Simulation summary

When conduction electrons in HgVO3 in P-1 is calculated with HSE06 with spin–orbit coupling, the highest power factor normalised by the relaxation time at 300 K is 9.7 ×10¹⁰ W/(m K² s), the highest power factor normalised by the relaxation time at 600 K is 21 ×10¹⁰ W/(m K² s) and the highest power factor normalised by the relaxation time at 900 K is 28 ×10¹⁰ W/(m K² s).

When conduction electrons in MgGa2SiAs4 in I-42m is calculated with HSE06 with spin–orbit coupling, the largest ratio of power factor to scattering time at 300 K with a thermopower of at least 100 μV/K in magnitude is 4.8 ×10¹⁰ W/(m K² s), the largest ratio of power factor to scattering time at 600 K with a thermopower of at least 100 μV/K in magnitude is 14 ×10¹⁰ W/(m K² s) and the largest ratio of power factor to scattering time at 900 K with a thermopower of at least 100 μV/K in magnitude is 47 ×10¹⁰ W/(m K² s).

When hole-type charge carriers in BeGeP2 in I-42d is calculated with HSE06 with spin–orbit coupling, the largest ratio of power factor to scattering time at 300 K with a thermopower of at least 100 μV/K in magnitude is 14 ×10¹⁰ W/(m K² s).

When hole-type charge carriers in Ba3Hf2O5S2 in I4/mmm is calculated with r²SCAN with spin–orbit coupling, the highest power factor normalised by the relaxation time at 300 K is 38 ×10¹⁰ W/(m K² s), the highest power factor normalised by the relaxation time at 600 K is 71 ×10¹⁰ W/(m K² s) and the highest power factor normalised by the relaxation time at 900 K is 88 ×10¹⁰ W/(m K² s).